DFT results

Mg3TaO5 (Pmma) by r2SCAN => net spin moment 0.00 μB/atom
Al2VO4 (Pmmn) by HSE06 => theoretical VBM–CBM gap 1.78 eV
Tc5RuSb (Pbcm), no spin by r2SCAN => V/N 16.0 Å³ per atom
K2CaZr(C2O4)4·8H2O (I-4) by HSE06 => theoretical VBM–CBM gap 4.90 eV